Calculated properties

When tetragonal ordered NaBr0.5I0.5 (space group P4/mmm) is calculated with DFT (PBEsol), the formation energy is -1.54 eV per atom.